First-principles data

According to r2SCAN, La₂Fe₂O₃S₂ (space group No. 139) has a lowest optical phonon frequency at Γ (imaginary shown as negative) of 62.37 cm⁻¹.
According to PBEsol, Zn₅S₂SeTe₂ (space group No. 160) has a volume of 23.2 Å³ per atom.
At the PET-OMat-S (machine-learned potential) level, intermetallic Ta₂PtPd (space group No. 65) (+0.5% (001) biaxial strain) shows a volume of 16.5 Å³ per atom.
At the PBEsol level, intermetallic HfAuZn₂ (space group No. 71) shows a volume of 15.9 Å³ per atom.
At the MACE-MPA-0 (machine-learned potential) level, Y3PtNi2 (space group P4/mmm) shows a Voigt–Reuss–Hill shear modulus of 29.40 GPa, an E_VRH of 79.25 GPa, an elastic modulus C11 of 137.5 GPa, an elastic modulus C12 of 58.76 GPa, an elastic modulus C13 of 61.88 GPa and an elastic modulus C33 of 140.3 GPa.
At the r2SCAN level, intermetallic ScNbCo₄ (space group No. 216) (+1% (110) biaxial strain) shows a mass per unit volume of 8.089 g/cm3, a ⟨dNN⟩ of 2.497 Å, a shortest Nb–neighbor distance in the first coordination shell of 2.774 Å, a maximum distance from Nb to its first-shell neighbors of 2.930 Å and a relative change in the (110) interplanar spacing of -0.782 %.
According to LDA, ScKTe₂ (scandium potassium telluride) (space group No. 164) (remark: without LO-TO splitting) has a highest Γ-point phonon frequency of 252 cm⁻¹.
At the PBEsol level, ZnSiAs₂ (space group No. 122) (with the lattice vectors of ZnSiP₂) shows a lowest optical phonon frequency at Γ (imaginary shown as negative) of 38.87 cm⁻¹.
According to r2SCAN, 3C-BaRuO₃ (remark: doubtful) has a DOS within ~0.2 eV of EF of 0.253 states/eV per atom and a largest local spin magnetic moment μ_spin of 1.308 μ_B.
At the PBEsol level, InGaAl₂Sb₄ (indium gallium aluminum antimonide) (space group No. 115) shows a B0 of 51 GPa.
According to r2SCAN, Cd₅HgSe₄Te₂ (space group No. 156) (uniaxially strained by +4.5% along [112̄0]) has a unit-cell parameter a of 4.419 Å, a lattice parameter c of 21.54 Å, a mass per unit volume of 5.890 g/cm3, a ⟨dNN⟩ of 2.686 Å, a shortest Cd–neighbor distance in the first coordination shell of 2.658 Å and a maximum distance from Cd to its first-shell neighbors of 2.842 Å.
According to PBEsol, GaAl₄N₂Sb₃ (space group No. 119) has a volume of 19.4 Å³ per atom.
At the MS-PBEl level, cristobalite-type AlPO4 (space group I-4) (-3% biaxial strain in the (001) plane) shows a computed minimum direct band gap of 6.465 eV.
According to r2SCAN, Pb₃GeSi₁₀ (space group No. 160) has a volume of 24.1 Å³ per atom.
At the Stillinger-Weber (force field) level, Zn2CdHgS3Se (space group Pm) shows a volume of 23.1 Å³ per atom.
According to MEAM (force field), intermetallic V₅Ni (space group No. 10) (+1.5% (001) biaxial strain) has a strain energy Es of 5.375 meV/atom and a ⟨σ∥⟩ (tension positive) of 4.269 GPa.
At the PET-OMAD-S+D3(BJ) (machine-learned potential) level, Ba₂CaH₆ (barium calcium hydride) (space group No. 225) shows a volume of 15.6 Å³ per atom.
At the PBEsol level, intermetallic NiCu₃In₂ (space group No. 164) shows a B0 of 133 GPa.
According to HSE06, YRhC₂ (yttrium rhodium carbide) (space group No. 38) has a volume of 13.2 Å³ per atom.
At the rVV10 level, Sr2MnO2Cl2 (space group I4/mmm) shows a DOS within ~0.2 eV of EF of 0.322 states/eV per atom, a spin polarization near the Fermi level of -71.33 % and a largest local spin magnetic moment μ_spin of 3.522 μ_B.
According to PBEsol, TiWVC3 (space group P3m1) (-1% biaxial strain in the (10-10) plane) has a lowest optical phonon frequency at Γ (imaginary shown as negative) of 124.5 cm⁻¹.
At the r2SCAN level, PdCuSbO (space group No. 129) shows a lowest optical phonon frequency at Γ (imaginary shown as negative) of 20.83 cm⁻¹.
According to TM, SrRuP (strontium ruthenium phosphide) (space group No. 129) (-2.4% (001) biaxial strain) has a volume of 23.1 Å³ per atom.
According to LAK, HfZrS₃Te (space group No. 156) (-0.75% (0001) biaxial strain) has a DOS within ~0.2 eV of EF of 0.190 states/eV per atom.
According to PET-MAD-S 1.6 (machine-learned potential), Fr2CsK3Br6 (space group C2/m) has a speed of sound (shear waves, polycrystal) of 1.303 km s⁻¹ and a Debye temperature from elastic constants of 122.9 K.
At the PBEsol level, CuAg₃Ge₂S₄Te₂ (space group No. 1) (remark: doubtful: the gap is so narrow that the bands may be crossed or inverted) shows a computed electronic band gap of 0.05 eV.
According to OFR2, intermetallic Ti₂PdAu₃ (space group No. 99) has a volume of 16.1 Å³ per atom.
At the LDA level, PSeCl (space group No. 156) shows a B0 of 38 GPa.
At the rVV10 level, SiSSe (space group No. 12) (at a pressure of 3 GPa) shows a volume of 23.2 Å³ per atom.
According to PBEsol, KLiMgSe2 (space group I-4m2) has a static k value of 11.1.
According to HSE06+BSE, RbSnInF₆ (rubidium tin indium fluoride) (space group No. 1) has a ground-state direct-exciton binding energy of 1.452 eV, a lowest bright exciton energy of 3.760 eV and a refractive index at 589 nm including excitonic effects of 1.771.
According to HISS, NbRu₃Si₄ (niobium ruthenium silicide) (space group No. 146) has a computed electronic band gap of 0.00 eV.